Task: estimate the r2SCAN, with a whole hole result for Ta₆CN₂ [P312, no. 149] (element: N, hole: whole).
Answer: first-inflection energy of the nitrogen K absorption edge with a full 1s core hole 398.8 eV, energy of the first absorption maximum at the nitrogen K edge in the full-core-hole (FCH) approximation 399.3 eV, absorption cross-section at the first N K-edge peak with a full core hole 1.245 Mb and N K-edge XANES main peak position with a full core hole 402.6 eV